Simulation summary

| Compound | Symmetry | Case | Method | Remark | Result | experiment |
|---|---|---|---|---|---|---|
| GeSe | - | atomically thin sheet, +6% equibiaxial in-plane strain | DFT-PBE | - | ⟨d_NN⟩ 2.523 angstrom; thickness excluding van der Waals radii 2.464 angstrom; smallest first-neighbour distance of selenium 2.523 angstrom; maximum first-shell bond length around selenium 2.707 angstrom | - |
| rhombohedral Hf₅CN₄ | R3̄m, rhombohedral | +1.5% biaxial (0001) strain at constant perpendicular cell length | DFT (LDA) | - | ⟨d_NN⟩ 2.258 angstrom; smallest first-neighbour distance of carbon 2.265 angstrom; maximum first-shell bond length around carbon 2.265 angstrom | - |
| cubic perovskite KNiF3 | Pm-3m | +1.5% biaxial strain in the (001) plane, other dimensions held | DFT-PBE | not the ground state | ⟨d_NN⟩ 2.220 angstrom; smallest first-neighbour distance of nickel 2.035 angstrom; maximum first-shell bond length around nickel 2.065 angstrom | - |
| MnFe2 | Fmmm | +3% shear strain between [001] and [100] | DFT-PBE | - | ⟨d_NN⟩ 2.410 angstrom; smallest first-neighbour distance of iron 2.410 angstrom; maximum first-shell bond length around iron 2.499 angstrom | - |
| trigonal Y₂InN₃ | P3̄m1, trigonal | keeping the Sc₂InN₃ lattice | DFT (LDA) | - | ⟨d_NN⟩ 2.242 angstrom; ⟨d⟩ from the Y site to its 6 NNs 2.266 angstrom | - |
| hexagonal BaLi₂ | P6/mmm, hexagonal | keeping the BaAu₂ lattice | DFT (r2SCAN) | - | ⟨d_NN⟩ 3.030 angstrom; ⟨d⟩ from the Li site to its 3 NNs 2.799 angstrom | - |
| B2 AuCd | - | - | DFT-PBEsol | - | ⟨d_NN⟩ 2.874 angstrom; a 3.318 angstrom; ⟨d⟩ from the Cd site to its 8 NNs 2.874 angstrom | a = 3.34 Å (CsCl type) |
| trigonal ordered HgS₀.₂₅Se₀.₅Te₀.₂₅ | P3m1, trigonal | keeping the Cd₄SSe₂Te lattice | DFT-PBEsol | - | ⟨d_NN⟩ 2.630 angstrom; ⟨d⟩ from the Hg site to its 4 NNs 2.657 angstrom | - |
| KCl | - | keeping the RbCl lattice | DFT-PBE | - | ⟨d_NN⟩ 3.350 angstrom; ⟨d⟩ from the K site to its 6 NNs 3.350 angstrom | - |
| orthorhombic ordered Hf₀.₂₅Zr₀.₇₅O₂ | Pmm2, orthorhombic | [100]–[010] shear strain: +2.25% | DFT-PBE | - | ⟨d_NN⟩ 2.073 angstrom; smallest first-neighbour distance of zirconium 2.074 angstrom; maximum first-shell bond length around zirconium 2.081 angstrom | - |
| orthorhombic ZrTa₂WC₄ | Cmmm, orthorhombic | +3% biaxial (010) strain at constant perpendicular cell length | DFT-PBE | - | ⟨d_NN⟩ 2.237 angstrom; smallest first-neighbour distance of carbon 2.202 angstrom; maximum first-shell bond length around carbon 2.369 angstrom | - |
| Sn2SeTe | R-3m | on the lattice of Ge2SeTe | DFT-PBEsol | - | ⟨d_NN⟩ 2.833 angstrom; ⟨d⟩ from the Sn site to its 6 NNs 2.869 angstrom | - |
| hexagonal NbN | P6₃/mmc, hexagonal | keeping the HfN lattice | DFT-PBEsol | - | ⟨d_NN⟩ 2.248 angstrom; ⟨d⟩ from the Nb site to its 6 NNs 2.248 angstrom | - |
| orthorhombic Ta₂NbC₃ | Pmc2₁, orthorhombic | keeping the Ta₂NbN₃ lattice | DFT-PBE | - | ⟨d_NN⟩ 2.128 angstrom; ⟨d⟩ from the C site to its 5 NNs 2.167 angstrom | - |
| monoclinic Ta₄NbCr₃C₄ | Pm, monoclinic | keeping the Ta₄NbMo₃C₄ lattice | DFT (r2SCAN) | - | ⟨d_NN⟩ 2.097 angstrom; ⟨d⟩ from the Cr site to its 3 NNs 2.059 angstrom | - |
| Ba₅SnO₆ | - | atomically thin sheet | DFT-PBE | - | ⟨d_NN⟩ 2.405 angstrom; thickness excluding van der Waals radii 2.373 angstrom; a 4.778 angstrom; lattice parameter b 12.67 angstrom; ⟨d⟩ from the Ba site to its 4 NNs 2.541 angstrom | - |
| orthorhombic La₃ReO₈ | Cmcm, orthorhombic | [010]–[100] shear strain: +3.38% | DFT-PBEsol | - | ⟨d_NN⟩ 2.072 angstrom; smallest first-neighbour distance of rhenium 1.839 angstrom; maximum first-shell bond length around rhenium 1.950 angstrom | - |
| monoclinic Sc₃Ga₂AlN₆ | Cm, monoclinic | keeping the Sc₃In₂AlN₆ lattice | DFT-PBEsol | - | ⟨d_NN⟩ 2.147 angstrom; ⟨d⟩ from the Ga site to its 6 NNs 2.244 angstrom | - |
| cubic AuO₂ | Fd3̄m, cubic | keeping the CuO₂ lattice | DFT-PBE | - | ⟨d_NN⟩ 2.094 angstrom; ⟨d⟩ from the Au site to its 6 NNs 2.094 angstrom | - |
| monoclinic In₃Ga₂AlN₆ | Cm, monoclinic | [001]–[010] shear strain: +2.4% | DFT-PBE | - | ⟨d_NN⟩ 2.012 angstrom; smallest first-neighbour distance of aluminum 1.920 angstrom; maximum first-shell bond length around aluminum 1.990 angstrom | - |
| cubic V₂MnSi | Fm3̄m, cubic | keeping the Mo₂MnSi lattice | DFT-PBEsol | doubtful | ⟨d_NN⟩ 2.598 angstrom; ⟨d⟩ from the V site to its 8 NNs 2.598 angstrom | - |
| rhombohedral ordered Hf₀.₇₅Ti₀.₂₅W₂ | R3m, rhombohedral | uniaxial [0001] strain of +1.6%, laterally clamped | DFT-PBE | - | ⟨d_NN⟩ 2.840 angstrom; smallest first-neighbour distance of tungsten 2.679 angstrom; maximum first-shell bond length around tungsten 2.721 angstrom | - |
| InGaP2 | R3m | on the lattice of InGaAs2 | DFT (r2SCAN) | - | ⟨d_NN⟩ 2.495 angstrom; ⟨d⟩ from the P site to its 4 NNs 2.554 angstrom | - |
| NaBiTi2O6 | C2/m | +2% biaxial strain in the (100) plane, other dimensions held | DFT (r2SCAN) | - | ⟨d_NN⟩ 1.956 angstrom; smallest first-neighbour distance of bismuth 2.333 angstrom; maximum first-shell bond length around bismuth 2.388 angstrom | - |
| AgAsO2 | P4mm | on the lattice of AgSbO2 | PBE+D3(BJ) | - | ⟨d_NN⟩ 2.135 angstrom; ⟨d⟩ from the As site to its 4 NNs 2.037 angstrom | - |
| orthorhombic GeZnSnO₄ | Pmma, orthorhombic | keeping the CdZnSnO₄ lattice | DFT-PBE | - | ⟨d_NN⟩ 2.061 angstrom; ⟨d⟩ from the Ge site to its 6 NNs 2.348 angstrom | - |
| rhombohedral PtPdNi₂ | R3m, rhombohedral | keeping the FePdNi₂ lattice | DFT-PBEsol | - | ⟨d_NN⟩ 2.443 angstrom; ⟨d⟩ from the Pt site to its 12 NNs 2.616 angstrom | - |
| CuTe₂Cl | - | atomically thin sheet, +1.2% equibiaxial in-plane strain | DFT-PBEsol | - | ⟨d_NN⟩ 2.407 angstrom; thickness excluding van der Waals radii 2.726 angstrom; smallest first-neighbour distance of tellurium 2.515 angstrom; maximum first-shell bond length around tellurium 2.847 angstrom | - |
| cubic LiLu₄AlS₈ | F4̄3m, cubic | keeping the LiLu₄AlSe₈ lattice | DFT-PBEsol | - | ⟨d_NN⟩ 2.559 angstrom; average distance from the S site to its first coordination shell 2.591 angstrom | - |
| HfTiCN | P3m1 | on the lattice of HfZrCN | DFT-PBE | - | ⟨d_NN⟩ 2.288 angstrom; ⟨d⟩ from the Ti site to its 6 NNs 2.292 angstrom | - |
| ScSbTe₃ | - | atomically thin sheet | DFT-PBEsol | - | ⟨d_NN⟩ 2.897 angstrom; thickness excluding van der Waals radii 7.187 angstrom; a 4.130 angstrom; lattice parameter b 7.221 angstrom; ⟨d⟩ from the Sc site to its 6 NNs 2.929 angstrom | - |
| hexagonal Gd2O3 | P-3m1 | +2% biaxial strain in the (0001) plane, other dimensions held | DFT-PBEsol | - | ⟨d_NN⟩ 2.336 angstrom; smallest first-neighbour distance of oxygen 2.265 angstrom; maximum first-shell bond length around oxygen 2.622 angstrom | - |